Calculated properties

4H-SiC(0001), with one H on each top Si atom, HfCl4 adsorbed, 0.98 nm² cell
functional: r2SCAN+rVV10
remark: on the hexagonally stacked one of this polytype's two terraces
dipole moment change per cell upon adsorption (positive end outward = positive): -0.02 e Å
ΔZPE for adsorption: 0.01 eV
harmonic ΔS of adsorption at 250 °C and 1 bar: -157 J/(mol K)

fcc Cu(111) with a flat, clean surface, 89 Å² surface cell
functional: r2SCAN meta-GGA
Δd$_{12}$/d$_{12}$: -1.1 %

monoclinic HfO2 [P21/c], Fe on Hf's site, charge -1, spin 5/2, about C1 symmetry
functional: DD-PBE0 on HSE06 geometries
summed spin population Σρ(Fe): 4.29 electrons
summed spin population Σρ(Hf): 0.03 electrons
summed spin population Σρ(O): 0.68 electrons

the reaction CH2CCH2* → CH2C* + CH2* on Si-terminated tetragonal WSi2(112)
functional: harmonic transition-state theory on r2SCAN+rVV10//rev-vdW-DF2
remark: the same calculation in rev-vdW-DF2 missed its lab check on barriers; the surface itself rearranges
decadic logarithm of the forward rate coefficient in s⁻¹ at 200 °C: 6.7
decadic logarithm of the forward rate coefficient in s⁻¹ at 300 °C: 7.8
decadic logarithm of the forward rate coefficient in s⁻¹ at 400 °C: 8.5
log10 of the reverse rate constant in s⁻¹ at 300 °C, per site at unit coverages: 6.0
log10 of the reactive uptake coefficient per gas-surface collision at T = 300 °C: 0.0

LaF3(0001), ligand transfer F* + SiBr4 → Br* + SiFBr3, which hands Br to a top La atom (originally bonded to 9 F), 1.33 nm² cell
functional: r2SCAN+rVV10
remark: not checked against measurements
adsorption energy of the unreacted molecule (negative = exothermic): -0.67 eV
ΔE$_r$ from isolated reactants to desorbed products: -0.78 eV
ΔE$_{rxn}$ (separated reactants → adsorbed products, before desorption): -1.45 eV
E$_{des}$ of the gaseous product: 0.67 eV

pristine (0001) facet of Ru, ordered monolayer of the thiol C11H22S (R-SH → RS* + ½ H2, R = undec-10-enyl), 4.54 molecules per nm², 2 per cell
functional: rev-vdW-DF2
remark: not checked against measurements
grafting energy per molecule from the vapour onto the ungrafted surface (favourable when negative): -2.99 eV
area-normalised energy of reaction between the uncoated substrate and the vapour (negative when exothermic): -13.6 eV/nm²
substrate workfunction (WF) before SAM deposition: 5.34 eV

GaN (gallium mononitride), V$_{Ga}$-Mn$_{Ga}$, net spin 2 μB at charge -1 and 3 μB at charge -2
functional: DD-r2SCAN
remark: the spin is unsure; may be a broken-symmetry spin state; such values missed their lab check
full width at half maximum of the emission band at 0 K for electron capture at charge -1: 0.42 eV
photoluminescence linewidth at 0 K for recombination of a valence-band hole with the defect in charge state -2: 0.38 eV

alpha-aluminum(III) oxide [R$\bar{3}$c, rhombohedral], F$_{O}$, in its lowest form at each charge
functional: DD-r2SCAN
remark: not checked against measurements
lowest eigenvalue of the elastic dipole tensor in charge state -1, with the Fermi level at the VBM (positive for lattice expansion): 3.0 eV
P$_2$ (principal elastic dipole components ordered P$_1$ ≤ P$_2$ ≤ P$_3$, positive = expansive), q = -1, E$_F$ = E$_{VBM}$: 12.5 eV
largest eigenvalue of the defect force-dipole tensor at charge -1, with the Fermi level at the valence band edge (positive when the defect expands the lattice): 22.8 eV

gas-phase reaction Pt(thd)2 → Pt(thd) + thd, thd: 2,2,6,6-tetramethyl-3,5-heptanedionato
functional: a collision-limit estimate on PBE0-D3(BJ)
remark: not checked against measurements
log10 of an upper bound on the high-pressure rate constant in s⁻¹ at 200 °C: -28.8
log10 of an upper bound on the high-pressure rate constant in s⁻¹ at 300 °C: -19.6
log10 of an upper bound on the high-pressure rate constant in s⁻¹ at 400 °C: -13.1

OZr$_3$ [P6$_3$22, hexagonal], r2SCAN structure
functional: DFT (PBEsol)
⟨v$_F$⟩: 2.36 ×10⁵ m/s

gas-phase dissociation ZrF4(PMe3) → ZrF3(PMe3) + F
functional: r2SCAN-D4//ωB97X-D3(BJ)
remark: not checked against measurements
bond dissociation energy (BDE) at 0 K: 6.63 eV

an O vacancy near the interface of amorphous Al2O3 on amorphous In3GaZn2O8, 0.4 Å into the amorphous In3GaZn2O8 from interface 1, total charge 0, reaction: the O vacancy + H2 → 2 H on its cations
functional: HSE06 hybrid DFT
remark: one path at one site in one model; not checked against measurements
energy of the initial state with respect to the neutral site plus free H$_2$: 0.41 eV
saddle-point energy relative to the neutral site and H$_2$ at infinite separation: 1.24 eV
energy change from the isolated neutral site and gaseous H$_2$ to the final state: -0.14 eV

the gas-phase reaction SiI3OCH3 → SiI2OCH3 + I
functional: CCSD(T)//PBE0-D3(BJ)
enthalpy of reaction at 298 K: 293.2 kJ mol⁻¹

tetragonal (P42/nmc) HfO2 with Ga on 12.5% of the cation sites and Ta on 12.5% of the cation sites, stress-free, one quasi-random Hf24Ga4Ta4O64 cell
functional: r2SCAN+rVV10
remark: this method missed its lab check; the tetragonal cell is distorted, and is tetragonal only on average
total energy relative to the ferroelectric orthorhombic phase (Pca21): 1.4 meV per formula unit

the gas-phase reaction P(OtBu)3 → P(OtBu)2 + OtBu
functional: a collision-limit estimate on PBE0-D3(BJ)
remark: not checked against measurements
log10 of an upper bound on the high-pressure rate constant in s⁻¹ at 200 °C: -18.5
log10 of an upper bound on the high-pressure rate constant in s⁻¹ at 300 °C: -11.6
log10 of an upper bound on the high-pressure rate constant in s⁻¹ at 400 °C: -6.8

amorphous SiO$_2$ with 4.1 OH/nm², reaction WCl5 → WCl4* + Cl*, 1.45 nm² cell, gas at 10 Pa
functional: transition-state theory on r2SCAN+rVV10
remark: this method missed its lab check on sticking probabilities; one patch of a glass that a learned potential made; the slab has a lower form; with estimated vibrations
log10 of net reaction events per site per second at 150 °C, disregarding competing reactions: -23.4
log10 of net reaction events per site per second at 250 °C, disregarding competing reactions: -19.0
log10 of net reaction events per site per second at 350 °C, disregarding competing reactions: -16.0
log10 of net reaction events per site per second at 450 °C, disregarding competing reactions: -13.8

bcc W(110) / C2/m CuAl(010) junction, listed from the bottom up, matched at 19:2 surface cells, strained by up to 0.4%, each crystal's close-packed rows turned from the last one's by 2°
functional: RPBE
remark: the same calculation in r2SCAN missed its lab check; an idealized interface
work of adhesion between lower W and upper CuAl: 3.20 J m-2

cuprite red copper oxide, Cr$_{Cu}$
functional: r2SCAN meta-GGA
number of unpaired spins in charge state +1: 4
number of unpaired spins in charge state 0: 5
Cr site-projected magnetic moment inside the PAW augmentation sphere, defect charge +1: 3.32 μB
Cr site-projected magnetic moment inside the PAW augmentation sphere, defect charge 0: 3.47 μB

free pair of neutral beryllium and xenon atoms, lowest electronic state found, spin-unrestricted
functional: scalar-relativistic r2SCAN
expectation value of the S² operator with the atoms 1.5 Å apart: 0.00
expectation value of the S² operator with the atoms 1.6 Å apart: 2.00
expectation value of the S² operator with the atoms 1.8 Å apart: 0.00
expectation value of the S² operator with the atoms 2 Å apart: 0.00
expectation value of the S² operator with the atoms 2.2 Å apart: 0.00
expectation value of the S² operator with the atoms 2.4 Å apart: 0.00

a-InGaZnO (In:Ga:Zn = 3:1:2), 96 O atoms, defect-free, quenched sample 1
functional: r2SCAN with semicore states
remark: such values missed their lab check; a learned potential made the glass
mean abs(C_Q) of O-17 over all sites: 3.36 MHz
average absolute nuclear quadrupole coupling constant (C_Q) of ¹⁷O for the 38 sites with 3-fold metal coordination: 4.79 MHz
average absolute nuclear quadrupole coupling constant (C_Q) of ¹⁷O for the 58 sites with 4-fold metal coordination: 2.43 MHz

gas-phase dissociation Ta(allyl)Cl4⁺ (rearranged) → Ta(allyl)Cl3⁺ + Cl
functional: ωB97M-V//ωB97X-D3(BJ)
remark: not checked against measurements
ΔE$_{diss}$(0 K): 1.92 eV

gas-phase reaction cyclo[CH(CH3)CH2CH2CH2CH2CH2] → cyclo[C(CH3)CH2CH2CH2CH2CH] + H2
functional: CCSD(T)//PBE0-D3(BJ)
remark: not checked against measurements
enthalpy of reaction at 298 K: 114.1 kJ mol⁻¹

H on O's site in a stack of amorphous Al$_2$O$_3$ between W(110) electrodes with 6.2 more O per nm², 1.5 Å from the electrode's outer plane at interface 1, at a site bonded to 1 Al + 3 W, 8.8×10¹³ per cm²
functional: LAK
remark: one site in one model; the defect moves or rebonds away from this site; unstable Bader basins
Bader electrons gained by the electrode from the defect: 0.65
Bader charge of the H atom: -0.65 e

gas-phase reaction Ru(EtCp)(dmpd) → Ru(EtCp) + dmpd, dmpd: 2,4-dimethylpentadienyl
functional: a collision-limit estimate on r2SCAN-D4//PBE0-D3(BJ)
remark: not checked against measurements
log10 of an upper bound on the high-pressure rate constant in s⁻¹ at 200 °C: -33.1
log10 of an upper bound on the high-pressure rate constant in s⁻¹ at 300 °C: -23.6
log10 of an upper bound on the high-pressure rate constant in s⁻¹ at 400 °C: -16.8